Computed values

[r²SCAN+rVV10] Cmcm ZrSi₂(010) grown on F4̄3m ErAuSn(110): shortest film–substrate distance = 2.47 Å, interface dipole = 1.47 eV